formula  system  method  remark  segregation energy from an interstitial site in bulk Ir (negative if bound) [eV]
fcc Ir symmetric tilt Σ5 (310)/[001] GB with H solute  most favorable interstitial site, 1 solute per 0.94 nm² of boundary  r²SCAN  this method missed its lab check  -0.82